CoRu3B6 in No. 156 was studied in PBEsol, where its K_0 equals 314 GPa.